Computed values

At the HSE level, RuPd2NiGe2 (P-4m2) shows a lowest Γ-point phonon frequency excluding acoustic modes (imaginary reported as negative) of 80.62 cm⁻¹.

At the r²SCAN level, ilmenite TiMgO₃ (-3.6% uniaxial deformation along [11̄00], cell otherwise fixed) shows a static dielectric constant of 16.5. In the lab, unstrained TiMgO3 (R-3) shows a static permittivity of 17.

At the r²SCAN level, CsCl-type MnZn (using the TaMn cell parameters) (remark: without LO-TO splitting) shows a highest optical phonon frequency at Γ of 222 cm⁻¹.

According to LDA, Ti₂CN₄ (P3̄m1) has a Debye temperature from elastic wave velocities of 397.0 K.

According to PET-OMat-S (machine-learned potential), KCaClBr2 (Cmcm) has an average volume per atom of 32.0 Å3/atom.

At the PBEsol+D3(BJ) level, InSbF₆ (C2/m) (remark: doubtful: it includes the strain energy of another functional's geometry) shows a formation energy from the elements of -2.35 eV atom⁻¹.

According to GGA-PBEsol, SnSi₅C₆ (P3m1) (-2.4% biaxial strain parallel to (0001)) has a computed minimum vertical band gap of 2.066 eV.

According to r²SCAN, Mg3Cd2HgTe6 (P3m1) has a computed energy band gap of 1.03 eV.

At the GGA-PBEsol level, V₂Ba₂Se₂OF₂ (I4/mmm) (under uniaxial strain of +0.75% in the [100] direction) (remark: not the ground state) shows a net magnetic moment μ of 0.27 μB per atom.

According to HSE, Mg₂Na₂Si₂O₇ (P3̄1m) has a computed energy band gap of 5.82 eV.

According to HSE, CrTaSiC₃ (P3m1) has a mean density of states in a window of roughly ±0.2 eV centred on EF of 0.236 states/eV per atom, a degree of spin polarisation around EF of -41.02 % and a maximum spin magnetic moment on a single atom of 2.346 μ_B.

At the HISS+SOC level, CuIn4AlSe8 (P-42m) shows an average volume per atom of 27.2 Å3/atom.

At the r²SCAN level, Hg₃CdTe₄ (Amm2) (+1.8% shear, axes [001] and [100]) shows an average nearest-neighbor distance of 2.841 Å, a shortest Cd–neighbor distance in the first coordination shell of 2.836 Å and a distance from Cd to its farthest first-shell neighbor of 2.845 Å.

According to r2SCAN+SOC, Ta5Ru (Cmmm) has an average volume per atom of 17.1 Å3/atom.

According to MS-PBEl, HfTa2MoO6 (R3) has a mean density of states in a window of roughly ±0.2 eV centred on EF of 0.669 states/eV per atom and a maximum spin magnetic moment on a single atom of 0.000 μ_B.

According to PBE0-1/3, CsYCdCl6 (P312) has an elastic tensor component C33 of 13.96 GPa, an elastic tensor component C44 of 5.22 GPa, a Poisson's ratio (Voigt–Reuss–Hill average) of 0.327, a longitudinal sound velocity vl (polycrystalline) of 2.744 km/s, a transverse wave speed cT in a polycrystalline solid of 1.393 km/s and a Debye temperature from elastic wave velocities of 141.1 K.

At the HSE level, SnSrBaS₄ (Ama2) shows a crystallographic density Dx of 3.843 g/cm^3, an average nearest-neighbor distance of 2.576 Å, an a of 9.916 Å, a unit-cell edge length b of 10.71 Å, a unit-cell parameter c of 7.681 Å and a mean separation ⟨d⟩ between strontium and its 7 closest neighbors of 3.155 Å.

At the MEAM (force field) level, fct PtCo (under uniaxial strain of -1.2% in the [110] direction) shows a strain energy per atom of 0.876 meV atom⁻¹ and a σ (uniaxial, tension positive) of -1.717 GPa.

According to GGA-PBEsol, Ga₂IrSc (Cmcm) (under uniaxial strain of -1.5% in the [010] direction) has a lowest Γ-point phonon frequency excluding acoustic modes (imaginary reported as negative) of 70.00 cm⁻¹.

At the GGA-PBEsol level, In₃CuY (I4mm) shows an average volume per atom of 22.1 Å3/atom.

At the LDA level, β-GaCo shows a mean density of states in a window of roughly ±0.4 eV centred on EF of 0.617 states/eV per atom.

According to r2SCAN+D3(BJ), InBa₂O₃Br (P4/nmm) has a computed energy band gap of 2.59 eV.

According to SCAN, RuZrSe (F4̄3m) has a mean density of states in a window of roughly ±0.2 eV centred on EF of 0.105 states/eV per atom.

At the HISS+SOC level, La₄PAsSb₂ (P2/m) (under uniaxial strain of -0.5% in the [001] direction) shows a mean density of states in a window of roughly ±0.2 eV centred on EF of 0.049 states/eV per atom, a strain energy per atom of 0.218 meV atom⁻¹ and a σ (uniaxial, tension positive) of -0.448 GPa.

According to SG4, Al₅PdTi (P4/mmm) has an average volume per atom of 16.1 Å3/atom.

At the GGA-PBEsol level, Sn₂AgNi₂Pd (Cmmm) (under biaxial strain of +2.4% in the (100) plane, other dimensions fixed) shows a mean density of states in a window of roughly ±0.2 eV centred on EF of 0.536 states/eV per atom, a strain energy per atom of 16.05 meV atom⁻¹ and a ⟨σ∥⟩ (tension positive) of 5.729 GPa.

At the SevenNet-0 (machine-learned potential) level, ZnAgCl3 (P-31m) shows a formation energy from the elements of -0.90 eV atom⁻¹.

At the r²SCAN level, ZnHg₂Be₃S₆ (P3m1) (-1.2% biaxial strain parallel to (0001)) shows a relative change in the (0001) interplanar spacing of 0.586 %.

At the GGA-PBEsol level, BiNa₂KBr₆ (R3) shows an elastic tensor component C13 of 11.68 GPa, an elastic tensor component C33 of 20.47 GPa, an elastic tensor component C44 of 6.39 GPa, a Poisson's ratio (Voigt–Reuss–Hill average) of 0.350, a longitudinal sound velocity vl (polycrystalline) of 2.396 km/s and a transverse wave speed cT in a polycrystalline solid of 1.152 km/s.

At the PBEsol+SOC level, AlSb (F4̄3m) (+1% biaxial strain parallel to (111)) shows a strain energy per atom of 2.011 meV atom⁻¹ and a ⟨σ∥⟩ (tension positive) of 1.113 GPa.

At the PET-MAD-S 1.6 (machine-learned potential) level, GaRuSr₂ (R3m) (-1.5% biaxial strain parallel to (0001)) shows a strain energy per atom of 4.772 meV atom⁻¹ and a ⟨σ∥⟩ (tension positive) of -1.657 GPa.

At the Stillinger-Weber (force field) level, Hg₅S₃Te₂ (R3m) shows an average volume per atom of 28.1 Å3/atom.